1. acetic acid adsorbed on bare β-Si3N4(10-10), coverage 0.76 per nm², reacted: split into C2H3O2 (on Si) and H (on N), 1 O-H bond opened: RPBE-D3//r2SCAN+rVV10 (remark: not checked against measurements; other products may be lower) energy change on reactive adsorption of the gas-phase molecule (negative if exothermic) -4.98 eV
2. N2H4 on pristine cubic (bixbyite) In2O3(111), coverage 0.56 per nm², reacted: split into N2H2 (unbound) and 2 × H (on O), 2 N-H bonds opened: RPBE-D3//r2SCAN+rVV10 (remark: electrons probably enter the slab's conduction band, so it's sensitive to the cell and method; other products may be lower) energy change on reactive adsorption of the gas-phase molecule (negative if exothermic) -1.03 eV
3. InMe3 adsorbed on Si(111), with one OH on each top Si atom, coverage 0.87 per nm², reacted: split into InC2H7O (with OH from the surface, unbound) and CH3 (on Si), 1 In-C bond opened: r2SCAN+rVV10 (remark: not checked against measurements; an idealized termination; other products may be lower) energy change on reactive adsorption of the gas-phase molecule (negative if exothermic) -1.14 eV
4. F2 adsorbed on bare Cu(100), coverage 0.99 per nm², reacted: split into 2 × F (on Cu), 1 F-F bond opened: vdW-DF2 (remark: the same calculation in r2SCAN+rVV10 missed its lab check) energy change on reactive adsorption of the gas-phase molecule (negative if exothermic) -6.22 eV